First-principles data

Compound, Space group, System, Functional, Remark, ΔE_sub [eV]
B4Ta3, Immm, "In replacing Ta (In_Ta) (7-fold site), site fraction 1/15", r2SCAN+SOC, doubtful: it includes the strain energy of another functional's geometry, 4.54
Hf4BN2, Cmcm, "P substituting for N, 1 in 12", PBEsol, -, 2.69
CsLa2O4Rb, P-6m2, "Hf replacing La (Hf_La), site fraction 1/8", r2SCAN, -, 1.29
Ge4Si5Sn3, Pm, "C replacing Ge (C_Ge) (next to 2 Ge and 2 Si), site fraction 1/8", PET-OMat-S (machine-learned potential), -, 2.73
BiO4Pd2, P-1, "Pt replacing Pd (Pt_Pd) (site 3 of 4), site fraction 1/8", HSE06, -, 0.32
BNi2, I4/mcm, "Hf replacing Ni (Hf_Ni), site fraction 1/16", PBEsol, -, 0.07
AlGa2In3N6, P2, "P replacing N (P_N) (next to 2 Ga and 2 In), site fraction 1/12", WC, doubtful: it includes the strain energy of another functional's geometry, 1.35
ordered Fe3Ga0.5Al0.5, P4/mmm, "Ge replacing Al (Ge_Al), site fraction 1/4", SevenNet-l3i5 (machine-learned potential), -, 0.23
Sr3ZnPtO6, R-3c, "B substituting for Zn, 1 in 4", r2SCAN+rVV10, -, 1.16
famatinite Cu3S4Sb, I-42m, "Hf replacing Sb (Hf_Sb), site fraction 1/4", PBEsol, -, -3.35
ordered Cd0.8Zn0.2O, R3m, "Ga replacing Zn (Ga_Zn), site fraction 1/4", PBEsol, -, -1.28
AlGaInSb3, P2, "Ti replacing In (Ti_In), site fraction 1/4", PET-OMat-S (machine-learned potential), -, 0.82